Computed values

Crystal & Symmetry & Case & Method & Remark & Isotropic component of the ⁹¹Zr hyperfine tensor [MHz] \\
\hline
monoclinic ordered Hf$_{0.5}$Zr$_{0.5}$O$_{2}$ & #7 & carbon-on-oxygen substitution, polar orthorhombic phase, Hf and Zr in alternate (001) planes, charge -1, spin 1/2, on the O site with 2 Hf and 2 Zr at a mean 2.19 Å, about C1 symmetry, nucleus: Zr with 6 O at 2.04 to 2.32 Å and 1 C at 2.19 Å, 2.19 Å from the atom with the most spin & PBEsol on HSE06 geometries & this charge is never the stable one; the isotropic part is numerically unsure by about 3 MHz; the isotropic part lacks core polarization & -33.2 \\
baddeleyite (zirconium(IV) oxide) & - & arsenic-on-zirconium substitution, charge 0, spin 1/2, about C1 symmetry, nucleus: Zr with 7 O at 2.04 to 2.27 Å, 3.68 Å from the atom with the most spin & DD-PBE0 on HSE06 geometries & this charge is never the stable one; the isotropic part is numerically unsure by about 3 MHz; the isotropic part lacks core polarization & -6.71 \\